Computed values

compound; symmetry; system; method; result
LiNbO3-type FeTiO₃; -; -; PBEsol; density of states within about 0.2 eV of the Fermi level 0.711 states/eV per atom
MnFe5; P-3m1; -1.5% biaxial strain in the (0001) plane; PBEsol; "density of states within about 0.2 eV of the Fermi level 1.076 states/eV per atom; spin polarisation near the Fermi level 45.37 %; largest spin moment on one atom 2.074 μB; mean in-plane stress, positive in tension -7.652 GPa"
PtPd₃GeSi₃; Pm, #6; -; LDA; density of states within about 0.2 eV of the Fermi level 0.271 states/eV per atom
RuNiCuAl; P4mm, #99; -2% [001] uniaxial strain; PBEsol; "density of states within about 0.2 eV of the Fermi level 0.990 states/eV per atom; mean Fermi velocity 2.582 10⁵ m/s; energy relative to the unstrained cell 2.020 meV/atom"
VC; P6₃/mmc, #194; -; PBE; "density of states within about 0.2 eV of the Fermi level 0.689 states/eV per atom; mean Fermi velocity 3.663 10⁵ m/s"
YBiTeSe; R3m; -; PBEsol; "density of states within about 0.2 eV of the Fermi level 0.527 states/eV per atom; mean Fermi velocity 4.535 10⁵ m/s"
Mn₃AuZn₂; Cmmm, #65; +1.6% strain along [001], no Poisson relaxation; PBEsol; "density of states within about 0.2 eV of the Fermi level 0.857 states/eV per atom; spin polarisation near the Fermi level -58.16 %; largest spin moment on one atom 3.193 μB; energy relative to the unstrained cell 1.856 meV/atom; uniaxial stress, positive in tension 2.843 GPa"
Ti₂Ni₂GeSi₃; Pm, #6; +1% (001) biaxial strain; r2SCAN; density of states within about 0.2 eV of the Fermi level 0.593 states/eV per atom
Hf₂Cu; Fd-3m, #227; -; LDA; density of states within about 0.2 eV of the Fermi level 0.826 states/eV per atom
Co₄HfZrSi₄; Cmmm, #65; pressure: 10 GPa; PBE; density of states within about 0.2 eV of the Fermi level 0.484 states/eV per atom
NiAgCu₂In₂; P-6m2, #187; -; rSCAN; density of states within about 0.2 eV of the Fermi level 0.311 states/eV per atom
CoFe3B4; Pm; -1.2% biaxial strain in the (010) plane; PBEsol; "density of states within about 0.2 eV of the Fermi level 0.723 states/eV per atom; spin polarisation near the Fermi level -74.31 %; largest spin moment on one atom 1.179 μB"
rock-salt NbC; Fm-3m; -; PBE; "density of states within about 0.2 eV of the Fermi level 0.362 states/eV per atom; mean Fermi velocity 8.183 10⁵ m/s"
Rh2Co4Ni; Imm2; -2.4% biaxial strain in the (100) plane; optB86b-vdW; "density of states within about 0.2 eV of the Fermi level 1.361 states/eV per atom; spin polarisation near the Fermi level -32.53 %; largest spin moment on one atom 1.699 μB"
ZrMoN₂; R-3m, #166; +4.5% shear deformation between [0001] and [11-20]; PBE; "density of states within about 0.2 eV of the Fermi level 0.553 states/eV per atom; energy relative to the unstrained cell 13.37 meV/atom; shear stress 8.496 GPa"
CoNiAl2; P21; -; PBEsol; density of states within about 0.2 eV of the Fermi level 0.767 states/eV per atom